{"formula": "CaRhPdGe₂", "sg": "I4̄m2, #119", "xc": "PBEsol", "bulk modulus [GPa]": 108}
{"formula": "ordered In₀.₅Al₀.₅As₀.₅Sb₀.₅", "sg": "P4/mmm, #123", "case": "fixed InGaAsSb cell", "xc": "r²SCAN", "bulk modulus [GPa]": 66}
{"formula": "Al₆In₂N", "sg": "Fm3̄m, #225", "xc": "PBEsol", "bulk modulus [GPa]": 66}
{"formula": "SrPdBr₆", "sg": "R3̄, #148", "xc": "PET-OMat-S (machine-learned potential)", "bulk modulus [GPa]": 18}
{"formula": "Zr₂Co₂Sn", "sg": "P4/mbm, #127", "xc": "MACE-MPA-0 (machine-learned potential)", "bulk modulus [GPa]": 136}
{"formula": "Y₃MnO", "sg": "P4/mbm, #127", "xc": "PET-OMat-S (machine-learned potential)", "bulk modulus [GPa]": 68}
{"formula": "MnCoF₆", "sg": "R3̄, #148", "xc": "CHGNet 0.3.0 (machine-learned potential)", "bulk modulus [GPa]": 29}
{"formula": "C₁₄H₁₈Br₂At₂N₂", "sg": "P1̄, #2", "xc": "PBEsol", "bulk modulus [GPa]": 4}
{"formula": "Au4Co3IrTe8", "sg": "R-3m", "xc": "SevenNet-l3i5 (machine-learned potential)", "bulk modulus [GPa]": 75}
{"formula": "Pt₇Si", "sg": "Fm3̄m, #225", "xc": "PBEsol", "bulk modulus [GPa]": 270}
{"formula": "Ir₇Co", "sg": "I4/mmm, #139", "xc": "r²SCAN", "bulk modulus [GPa]": 348}
{"formula": "Zr₄Ag₃Au₅", "sg": "I4mm, #107", "xc": "MACE-MPA-0 (machine-learned potential)", "bulk modulus [GPa]": 109}